DFT results

Formula  Case  Theory  Remark  Fermi-referenced C 1s XPS binding energy calibrated to a single measured peak [eV]
adsorbate-free Cu (111) facet  C atom (bonded to 3 H and Al; one of 2 alike) of intact adsorbed AlMe3, coverage 1.14 per nm²  r2SCAN ΔSCF on r2SCAN+rVV10 geometries  its lab check passed, but had no case like this  282.86